compound, space group, method, formation energy [eV per atom], expt.
CGaRu₃, Pm3̄m, SOGGA, 0.0, -
La₂Nb₂O₉Pb, I4/mmm, MACE-MPA-0 (machine-learned potential), -2.9, -
Cd₂SSe₂TeZn₂, Amm2, GGA-PBEsol, -0.5, -
S₄SeSr₃TeZn₃, C2, HSE, -1.4, -
Ge4S5Te3, P3m1, rev-vdW-DF2, -0.1, -
Sn3Pb2Si3, P3m1, r²SCAN, 0.3, -
post-aragonite strontium carbonate, -, HSE, -2.3, SrCO3 (Pnma): formation enthalpy -1220.1 kJ/mol (298 K)
Ba₂Cu₆In, P3̄m1, HSE, 0.0, -
CaCu₂Ge₂Sc, P3̄m1, GGA-PBEsol, -0.6, -
S₂Se₄SnTa₂, P3m1, rev-vdW-DF2, -0.6, -
NiPtAgCuAl4, Pmm2, SOGGA, -0.4, -
W2NbAl5, I4/mmm, GGA-PBEsol, -0.1, -